DFT results

Calculations on RbIrS2 in R-3m (on the lattice of KIrS2) with DD-RSH-CAM yield a computed electronic band gap of 2.70 eV.
Calculations on Sr2InTaO6 in C2/m, No. 12 with PBEsol yield an incompressibility of 158 GPa.
Calculations on KLa2NbO6 in C2/m, No. 12 (+3% (010) biaxial strain, out-of-plane dimension fixed) with PET-OMat-S (machine-learned potential) (remark: without LO-TO splitting) yield an ω_max(Γ) of 745 cm^-1.
With HSEsol, we obtain for Ti3Pt2Si in P4/mmm (on the lattice of Ti3Pt2Ga) a computed electronic band gap of 0.00 eV.
Calculations on Cd4LaY in F-43m, No. 216 with PBEsol yield a bulk resistivity at room temperature of 50.8 μΩ·cm.
Calculations on Nb5Si in Cmmm, No. 65 with PET-OMAD-S (machine-learned potential) yield a frequency of the lowest Γ-point optical mode (negative values denote imaginary frequencies) of 105.6 cm^-1.
Calculations on NbCo2Cu in Fm-3m (+1.5% biaxial strain in the (001) plane, other dimensions held) with SCAN yield a computed electronic band gap of 0.00 eV.
With HISS, we obtain for AgCuAl2S4 in I-42m, No. 121 (in the unit cell of AgCuAl2Se4) a computed electronic band gap of 2.69 eV.
Calculations on Ti3VAl2C2 in P3m1, No. 156 with r²SCAN yield an atomic volume of 13.3 A^3/atom.
Calculations on Ir3In2Al in P4/mmm (+3.6% biaxial strain in the (001) plane, other dimensions held) with HSE06 (remark: without LO-TO splitting) yield an ω_max(Γ) of 332 cm^-1.
With GFN1-xTB (tight binding), we obtain for Al5As4Sb in I-4 (remark: without LO-TO splitting) an ω_max(Γ) of 354 cm^-1.
Calculations on AgAlO2 in P63/mmc (-1.5% biaxial strain in the (11-20) plane) with r²SCAN yield a frequency of the lowest Γ-point optical mode (negative values denote imaginary frequencies) of 35.06 cm^-1, a relative permittivity εr (electronic contribution, averaged over directions) of 5.298 and a static refractive index n(0) averaged over directions of 2.302.